Computed values

| formula | space group | system | functional | remark | result |
|---|---|---|---|---|---|
| Hg$_{6}$Se$_{4}$TeS | Cm | - | LDA | doubtful: it includes the strain energy of another functional's geometry | ΔE$_{f}$ -0.18 eV atom⁻¹ |
| CuSnBi | F$\bar{4}$3m | at a pressure of 3 GPa | HSE06 | - | wavenumber of the lowest-lying optical phonon at the Brillouin zone centre (negative if imaginary) 76.53 cm-1 |